Crystal & Symmetry & Theory & Remark & Result \\
\hline
triclinic C$_{15}$H$_{10}$O$_{2}$ & P$\bar{1}$, triclinic & r²SCAN+rVV10 & - & distance to the convex hull 223 meV atom⁻¹; E$_{coh}$ 5.45 eV/atom; ρ 1.47 g/cm³ \\
Cs2UF6 & Immm, orthorhombic & DFT-HSE06 & - & theoretical direct band gap 3.53 eV \\
tetragonal MnRh$_{6}$Sn & P4/mmm, tetragonal & DFT-r2SCAN & - & intraband plasma frequency 3.27 eV; rms band velocity at the Fermi level 2.64 ×10⁵ m/s; product of resistivity and mean free path 13.9 ×10⁻¹⁶ Ω m²; lowest Drude plasma frequency 3.22 eV; max. plasma freq. 3.36 eV; ρ × λ (best axis) 12.7 ×10⁻¹⁶ Ω m² \\
tetragonal Hf$_{4}$ZrN$_{4}$ & I4/m, tetragonal & DFT-r2SCAN & - & Zr NQCC (absolute value) 18.9 MHz; highest NQR transition frequency for Zr 5.68 MHz; V$_{zz}$(N) 0.43 ×10²¹ V/m²; asymmetry parameter of the electric field gradient at N 0.62; N NQCC (absolute value) 0.214 MHz; highest NQR transition frequency for N 0.194 MHz \\
Y3Zn4Si2 & C2/m & DFT-r2SCAN & - & elastic constant C$_{44}$ 70.5 GPa; elastic constant C$_{55}$ 42.1 GPa; elastic constant C$_{66}$ 72.4 GPa; elastic constant C$_{15}$ -18.4 GPa; elastic constant C$_{25}$ 2.9 GPa; elastic constant C$_{35}$ -17.3 GPa \\
Zr10GeSb6 & P-31m & DFT-r2SCAN & metallic, and in good metals electrons carry most of the heat & K/μ 1.90; v$_{l}$ 5.17 km s⁻¹; speed of sound (transverse waves) 2.88 km s⁻¹; average acoustic velocity 3.20 km s⁻¹; θ$_{Debye}$ 341 K; minimum lattice thermal conductivity κ$_{min}$ 0.78 W/mK \\
TaNb6Ga & Pm-3 & DFT-r2SCAN & - & enthalpy of formation -0.1 eV/atom \\
triclinic Ce$_{4}$Ga$_{2}$O$_{4}$S$_{5}$ & P1, triclinic & DFT-r2SCAN & - & mean atoms-in-molecules (AIM) charge on Ce 2.16 e; mean atoms-in-molecules (AIM) charge on Ga 0.98 e; mean atoms-in-molecules (AIM) charge on O -1.26 e; mean atoms-in-molecules (AIM) charge on S -1.12 e \\